cyclo[CH2CH2CHCHCH] adsorbed on Si-terminated MnP-type RhSi(011) (axes b < a < c) by rev-vdW-DF2 → nearest surface Rh distance from adsorbate C 2.23 Å, nearest surface Si distance from adsorbate C 1.90 Å, longest C-C bond length in the adsorbate 1.55 Å
clean α-Al2O3(0001) surface, ordered monolayer of the thiol C6H5F9S (R-SH → RS* + H*, R = 1H,1H,2H,2H-perfluorohexyl, H* on a surface anion), grafting density 2.56 molecules/nm², 1 per simulation cell by BEEF-vdW on rev-vdW-DF2 geometries (remark: not checked against measurements) → per-molecule reaction energy ΔEr (from the uncoated surface and gaseous reactant, ΔEr < 0 favorable) -1.89 eV
a-In–Ga–Zn–O with cation ratio In:Ga:Zn = 3:2:1, O vacancy (charge +1; the missing O was bonded to 1 In and 2 Ga; nearest metals In at 2.1 Å, Ga at 2.2 Å, Ga at 2.4 Å, Ga at 3.2 Å and In at 3.8 Å) by HSE06 hybrid DFT (remark: not checked against measurements; a learned potential made the glass) → energy measured from the midpoint of the two neighbouring charge states' energies (never thermodynamically stable if positive) 0.79 eV
aqueous Si(OSiH3)F2-OSiH3 + HF reaction (Si–O cleavage, SiO2 cluster model), 6 additional explicit water molecules, 1 M etchant, associative mechanism by ωB97M-V/SMD//B3LYP-D4 (remark: this method missed its lab check) → largest free energy barrier at 25 °C measured from the reactants or any preceding minimum 41.0 kJ mol⁻¹, log₁₀(k_TST/s⁻¹) per bond (25 °C, [etchant] = 1 M) 5.6, log_10 of the per-bond second-order Eyring rate constant (M⁻¹ s⁻¹) at 25 °C in the dilute limit 5.6
excess Zn atom in non-crystalline SiO2, defect charge +1, EF at mid-gap, mean over cells (lowest-energy site in each) by PBEsol on r²SCAN geometries (remark: not checked against measurements; a learned potential made the glass) → dissolution energy relative to bulk Zn 2.34 eV, solution energy referenced to the isolated Zn atom 0.76 eV
CHNH* on tetragonal MoSi2(110) (Mo/Si termination) by rev-vdW-DF2 (remark: this method missed its lab check) → reaction energy to form it from the gases CH4, NH3 and H2 0.41 eV
ligand-exchange pathway from SiH2I2 + Al(CH3)3 to SiH2ICH3 + Al(CH3)2I in the gas phase by ωB97M-V//ωB97X-D3(BJ) → Eckart transmission coefficient for the highest-energy transition state at 100 °C 1, Eckart transmission coefficient for the highest-energy transition state at 200 °C 1, Eckart transmission coefficient for the highest-energy transition state at 300 °C 1, Eckart transmission coefficient for the highest-energy transition state at 400 °C 1
the reaction H2O* + O* → 2 OH* on Mo(111) by harmonic transition-state theory on rev-vdW-DF2 (remark: this method missed its lab check on barriers) → log10 of the reverse rate coefficient in s⁻¹ per surface site at 300 °C, for unit coverages of the reacting species 9.7
amorphous SiO2 with a surface Si-CH3 density of 4.1 nm⁻², etch step (*O)3Si(CH3) + HF(g) + H2O(g) → (*O)2SiF(CH3) + *OH + H2O(g) (HF breaking the Si-O back bond, with H2O as the proton's relay), scission of the 1.66 Å bond at the Si with starting bonds Si-O 1.61, 1.64, 1.66 Å and Si-C 1.84 Å, in-plane cell area 1.45 nm² by transition-state theory on HSE06-D3(BJ)//r²SCAN+rVV10 (remark: r2SCAN+rVV10 missed its lab check on barriers; may include the release of crowding strain; one patch of a glass that a learned potential made; one site of one small amorphous model) → log10 k (k in s⁻¹, reaction from the adsorbed state, 25 °C) -8.3, log10 k (k in s⁻¹, reaction from the adsorbed state, 250 °C) -0.4, log10 k (k in s⁻¹, reaction from the adsorbed state, 600 °C) 3.8
a free-standing (112) film of 8 cation layers cut from tetragonal (P42/nmc) ZrO2, indexed on a 3.6 × 3.6 × 5.2 Å cell, with 3 H2O taken up on each face per 37 Å² cell by one-shot HSE06 on r²SCAN+rVV10 orbitals and geometries (remark: the same calculation in r2SCAN+rVV10 missed its lab check; it may have no barrier to the lower form; only metastable) → γ_surf (mean of both faces, relative to the crystal and free H2O at 0 K) -0.21 J/m², mean H2O uptake energy per molecule, relative to the adsorbate-free film (negative if downhill) -1.398 eV
gaseous 2-dimethylaminoethanol (Hdmae), O atom (bonded to H and C), molecule in vacuo by r²SCAN on r²SCAN+rVV10 geometries → atoms-in-molecules (AIM) charge on O in the ground state -1.16 e, QTAIM charge of O in the presence of the core hole, including the hole's charge -0.72 e
bare Cu(111), C atom (bonded to H and 2 C; one of 3 alike) of intact adsorbed benzaldehyde, coverage 1.14 per nm² by RPBE ΔSCF on r²SCAN+rVV10 geometries (remark: its lab check passed, but had no case like this) → C 1s core-electron binding energy (CEBE) from EF on a scale anchored to one measured line 284.28 eV
gaseous Os(CO)5 by PBE0-D3(BJ) → d_min(Os-C), central atom to ligand 1.936 Å, longest Os-C bond length, centre to ligand 1.952 Å, IAO partial charge of the central Os atom 0.62 e, Q_Bader of the central Os 0.91 e
gaseous Mg(OMe)2⁺, doublet, cation of: dimethoxomagnesium by ωB97X-D3(BJ) → minimum Mg–O distance between central atom and ligand 1.717 Å, largest Mg–O separation between centre and ligand 1.965 Å, O–Mg–O angle 178 deg
ethyl mercaptan adsorbed on a bare In0.5Ga0.5As(110) surface, coverage 0.69 × 10¹⁴ cm⁻², molecular state by r²SCAN+rVV10 (remark: the alloy is an ordered stand-in) → deformation energy of the surface 0.16 eV, adsorbate deformation energy 0.02 eV, interaction energy of the deformed adsorbate and surface -1.21 eV, dispersion component of the adsorption energy from the nonlocal correlation functional -0.26 eV
amorphous ternary oxide containing indium and zinc in a mole ratio of 1 to 5, O atom (bonded to 4 Zn; 2.56 Å from the defect) at an O vacancy holding one H (charge -1; as H on metal; the missing O was bonded to 4 Zn; nearest metals Zn at 1.8 Å, Zn at 1.9 Å, Zn at 2.1 Å, Zn at 2.7 Å and Zn at 3.1 Å) by r2SCAN meta-GGA (remark: not checked against measurements; a learned potential made the glass; it may ionize in a larger cell; metals trap two of the electrons, and in HSE06 such forms are almost never as stable as charge +1; without the cell's charged background, about 0.2 eV higher per unit of positive charge; with the core hole its sign may differ) → O 1s XPS binding energy shift (initial-state approximation) referenced to the mean of all O sites in the defect-free film -0.01 eV, initial-state O 1s core-level binding energy shift relative to the same atom in the defect-free structure 0.09 eV
wurtzite AlN (No. 186), complex of a hydrogen interstitial defect and zirconium at the aluminum position (H(i)–Zr(Al)), charge-state-specific ground-state geometry by HSE06 hybrid DFT (remark: not checked against measurements) → (0/−) acceptor level above the valence band 5.10 eV, pressure coefficient of the (0/-1) transition level relative to the valence band maximum 12 meV/GPa, pressure coefficient of the depth of the (0/-1) charge transition level below the conduction band edge 32 meV/GPa
Si2N2O (No. 36), silicon–nitrogen divacancy (Va(Si)–Va(N)), charge +1, spin 1, about C1 symmetry, nucleus: Si with 1 O at 1.61 Å and 3 N at 1.70 to 1.95 Å, 6.61 Å from the atom with the most spin by PBEsol on HSE06 geometries → Voronoi atomic spin population ρ 0.014 electrons
the reaction Ti(NH3)Cl4* → Ti(NH3)Cl3* + Cl* on N/Ti-terminated TiN(100) by RPBE//rev-vdW-DF2 (remark: this method puts whole depositions too far uphill) → reaction energy E_rxn, non-interacting separate adsorbates 0.71 eV
B3 AlSb, cobalt at the aluminum position (Co(Al)) by HSE06 hybrid DFT → shortest Co–Sb bond length, q = 0 2.60 Å, Co off-site displacement, q = 0 0.03 Å, shortest Co–Sb bond length, q = -1 2.61 Å, Co off-site displacement, q = -1 0.04 Å, shortest Co–Sb bond length, q = -2 2.55 Å, Co off-site displacement, q = -2 0.10 Å
corundum-type Ga2O3, tin at the gallium position (Sn(Ga)) by HSE06 + a hydrogenic model with r²SCAN's band mass (remark: the host's gap may be too narrow; this method missed its lab check) → (+/0) donor level above the valence band 4.62 eV, (+/0) donor level below the conduction band 0.02 eV [observed: Ga2O3 (β, C2/m): defect level below the conduction band = 10 meV (for Sn, donor, activation energy)]
the aqueous cleavage of the Si-O bond of Si(OH)2F-OSi(OH)3 (a cluster model of SiO2) by F⁻ with NH4⁺, 3 further explicit waters, etchant at 1 mol/L, its parts already together, associative path by LC-ωPBE-D3(BJ)/SMD//B3LYP-D4 (remark: this method missed its lab check) → largest free energy barrier at 25 °C measured from the reactants or any preceding minimum 62.1 kJ mol⁻¹, lg(k/s⁻¹) per bond from Eyring theory at 25 °C and c(preassociated etchant) = 1 mol/L 1.9
zinc-blende BP (No. 216), nickel at the boron position (Ni(B)) by HSE06 hybrid DFT (remark: less sure for a partly filled d or f shell; a charge may not be stable; this method missed its lab check) → (−/2−) double acceptor level above the valence band 1.84 eV, (−/2−) double acceptor level below the conduction band 0.12 eV
gas-phase dissociation GaMe(NH2)⁻ → Ga(NH2) + CH3⁻ by ωB97M-V//ωB97X-D3(BJ) (remark: not checked against measurements) → ΔE of dissociation at 0 K 2.18 eV